Calculated properties

At the r2SCAN meta-GGA level, a (-121)-oriented triclinic Ag2BiS3 surface in P-1 (outermost layer 3 S, subsurface Ag4Bi2) shows a tensile surface stress τ averaged over in-plane directions of 0.3 N/m.

According to r²SCAN+rVV10, a (100)-oriented orthorhombic RhBi3 surface in Pnma (outermost layer Bi, subsurface Bi, RhBi and Bi) has a tensile surface stress τ averaged over in-plane directions of 1.1 N/m.

According to r²SCAN with HSE06 band edges, a Mg-for-Ga substitution in triclinic InGa7O12 in P-1 (Wyckoff 2i, at 0.28 0.04 0.04 in direct coordinates) (remark: further charges may be stable) has a zero-phonon line energy E_ZPL for capture of an electron by the defect with charge 0 of 2.60 eV, a reorganisation energy λ for electron capture by a centre of charge 0 of 1.11 eV, a mean phonon energy of the q → q − 1 electron-capture transition with q = 0 of 59 meV, a lower limit of the Huang-Rhys parameter for electron capture at q = 0 of 18.9, a classical energy barrier to non-radiative electron capture by the defect in charge state 0 of 0.50 eV and an emission peak energy for radiative electron capture in charge state 0 of 1.49 eV.

According to r2SCAN meta-GGA, a (010)-oriented monoclinic LiInW2O8 surface in C2/c (outermost layer 4 O, subsurface In, from the bulk band edges) has a CBM depth below vacuum of 4.0 eV.

According to r²SCAN with HSE06 band edges, orthorhombic Na2Mg2NiH6 in Pnma (remark: only lower bounds) has a p-type pinning level above the valence band edge of 0.37 eV.

At the r²SCAN+rVV10 level, orthorhombic Cd4Te3S in Pmm2 shows an average volume per atom of 32 Å³ per atom.

According to r²SCAN with HSE06 band edges, V vacancy in half-Heusler VRuSb in F-43m (in the growth that favours it most) has a defect formation energy at the valence band maximum (q = -3) of 4.00 eV.

According to r2SCAN meta-GGA, the (0001) surface of D019 WCo3 in P63/mmc (ending in WCo3 over WCo3) has a surface energy of 2.8 J/m2.

According to r2SCAN meta-GGA, Ga on Si's site next to S on O's site in α-quartz SiO2 in P3221 (remark: Ga_Si–S_O(+3) has rearranged away from the named sites; Ga_Si–S_O(+3) may not be converged) has a (+3/+2) charge transition level above the VBM of -0.33 eV.

According to r2SCAN meta-GGA, the (100) surface of TbPt2Si in Pnma (ending in Tb over Si) has a tensile surface stress τ averaged over in-plane directions of 1.9 N/m.

According to r²SCAN with HSE06 band edges, a Ti-for-Ta substitution in monoclinic Ca2Ta2O7 in C2/m (remark: further charges may be stable) has a (+1/0) charge transition level above the VBM of 1.20 eV, a (+1/0) charge transition level below the CBM of 5.05 eV, a (0/-1) charge transition level above the VBM of 1.29 eV and a (0/-1) charge transition level below the CBM of 4.95 eV.

According to HSE06 hybrid DFT, a vacant In site in wolframite InNbO4 (remark: further charges may be stable) has a (+2/+1) charge transition level above the VBM of 1.46 eV, a (+2/+1) charge transition level below the CBM of 3.41 eV, a (+1/-3) charge transition level above the VBM of 1.69 eV and a (+1/-3) charge transition level below the CBM of 3.19 eV.

According to r²SCAN+rVV10, a random substitutional alloy of HgxCd1−xTe (x = 0.886) in F-43m has an average volume per atom of 35 Å³ per atom.

According to r2SCAN meta-GGA, a (101)-oriented tetragonal ThGeSe surface in I4/mmm (outermost layer a half layer of Ge, subsurface Se) has a tensile surface stress τ averaged over in-plane directions of 1.5 N/m.

At the HSE06 hybrid DFT level, a (001)-oriented tetragonal AgInSiSe4 surface in I-4 (outermost layer a half layer of In, subsurface 2 Se, from the bulk band edges) shows a CBM depth below vacuum of 4.4 eV.

According to r²SCAN+rVV10 with HSE06 band edges, a Ge-for-As substitution in monoclinic LaAs2 in P2_1/c (crystallographic site 4e, x/a = 0.28, y/b = 0.62, z/c = 0.45) has a N_unpaired (q = 0) of 1 and a N_unpaired (q = -1) of 0.00.